DFT results

| crystal | space group | case | theory | remark | result |
|---|---|---|---|---|---|
| PtSeO4 | Cmcm | at 5 GPa | DFT-HSE06 | - | longest distance from O to its first shell of neighbours 2.019 Å; change in volume -4.799 % |
| La2Ru2CPb2 | C2/m | at 2 GPa | DFT-HSE06 | - | theoretical band gap 0.00 eV |
| TiCoNiAl | P4/nmm | - | PBEsol+SOC | - | density of states within about 0.4 eV of the Fermi level 0.805 states/eV per atom; energy relative to the F-43m order 71.93 meV/atom |
| Pb2SnZnSe4 | P4/mmm | - | WC | doubtful: it includes the strain energy of another functional's geometry | energy of formation -0.39 eV per atom |
| MnTiF6 | Fm-3m | - | SOGGA | - | bulk modulus 82 GPa |
| Zr2Ir3CuSi4 | P-4m2 | - | r2SCAN+SOC | - | density of states within about 0.2 eV of the Fermi level 0.387 states/eV per atom |
| Zr3TaAl2C2 | P-3m1 | - | DFT-r2SCAN | doubtful: it includes the strain energy of another functional's geometry | energy of formation -0.72 eV per atom |
| Hf2TiS2Se4 | P3m1 | - | MACE-MPA-0 (machine-learned potential) | doubtful: it includes the strain energy of another functional's geometry | energy of formation -1.33 eV per atom |
| BaSrNb4O12 | P2/m | (100) in-plane biaxial strain of +2.4% | DFT-r2SCAN | - | lattice constant a 5.868 Å; lattice constant b 3.966 Å; lattice constant c 10.75 Å; density 5.233 g/cm³; mean distance to the nearest neighbour 1.994 Å; shortest distance from Nb to its first shell of neighbours 1.876 Å |
| Ga4AlBP6 | P3m1 | - | DFT (LDA) | - | hole mass (harmonic mean over directions) 0.243 m_e |
| Ti2TaMoCu2 | P4mm | - | RPA@r2SCAN | doubtful: it includes the strain energy of another functional's geometry | energy of formation -0.12 eV per atom |
| TaNbCo4Mo2 | P-4m2 | - | PET-OMat-S (machine-learned potential) | - | shear modulus (Hill average) 56.89 GPa; Young's modulus (Hill average) 155.5 GPa; elastic constant C11 288.8 GPa; elastic constant C12 121.4 GPa; elastic constant C13 173.5 GPa; elastic constant C33 237.9 GPa |